PBEsol predicts that CdPb2S3 in #71 has a calculated smallest direct gap of 1.124 eV. HSE06 predicts that PbMg2SiAs4 in #82 has a volume of 26.2 Å³/atom. r2SCAN predicts that D03 GaFe3 in #225 (sheared by +6.75% between the [001] and [110] axes) has a density of states within about 0.2 eV of the Fermi level of 0.687 states/eV per atom, a mean Fermi velocity of 3.620 10⁵ m/s, a spin polarisation near the Fermi level of -51.57 %, a largest spin moment on one atom of 2.685 μB, an energy relative to the unstrained cell of 11.46 meV/atom and a shear stress of 6.059 GPa. In experiments on unstrained GaFe3 (Fm-3m), the ordered moment is 1.5 μB (for Fe, 298 K, site A). PET-MAD-S 1.6+D3(BJ) (machine-learned potential) gives CuLaMgP2 in #156 (-2.4% equibiaxial strain in (11-20)) an energy relative to the unstrained cell of 11.61 meV/atom and a mean in-plane stress, positive in tension of -3.993 GPa. r2SCAN predicts that TaVGe2Si2 in C2/m has a phonon-limited resistivity at 300 K of 12.7 μΩ cm. rev-vdW-DF2 predicts that BSe in P-3m1 (remark: doubtful: two programs disagree under rev-vdW-DF2) has a lattice thermal conductivity along the c axis at 300 K of 3.889 W/(m K). HISS predicts that Rh4Ti2SiGe in #65 (ε_biax = +1.5% in the (001) plane, all other strains zero) has a calculated band gap of 0.00 eV. HSE06 gives ZnSr2O2Br2 in #12 (+1% equibiaxial strain in (100)) a calculated smallest direct gap of 5.120 eV. optB88-vdW predicts that Mo4HfTa in #164 has a density of states within about 0.2 eV of the Fermi level of 0.703 states/eV per atom. vdW-DF2 gives CdSc2SeTe3 in P1 a volume of 38.4 Å³/atom. PET-OMAD-S (machine-learned potential) predicts that Pb7Sn3 in C2/m (-2% biaxial strain in the (001) plane) has a lowest optical phonon at the zone centre (negative if imaginary) of 26.33 cm⁻¹. r2SCAN gives SnInAu6 in #187 (remark: doubtful: two programs disagree under PBEsol) a lattice constant a of 5.780 Å and a lattice constant c of 5.231 Å. HSE06 predicts that ZrSrO3 in #194 has a density of 5.113 g/cm³, a mean distance to the nearest neighbour of 2.175 Å, a lattice constant a of 5.893 Å, a lattice constant c of 14.70 Å and a mean distance from Sr to its 9 nearest neighbours of 2.877 Å. As measured, ZrSrO3 (Pnma) has a density of 5.48 g/cm³. SevenNet-0 (machine-learned potential) gives RbGeSbI6 in #149 a volume of 49.6 Å³/atom. TPSS gives MoN in #194 (at 1.5 GPa) a density of states within about 0.2 eV of the Fermi level of 0.380 states/eV per atom. PBEsol predicts that SnCu2MgTe4 in #121 has a bulk modulus of 49 GPa.